At the revPBE level, TaZn2 (space group Fd-3m) (remark: without LO-TO splitting) shows a top zone-centre optical mode of 350 1/cm.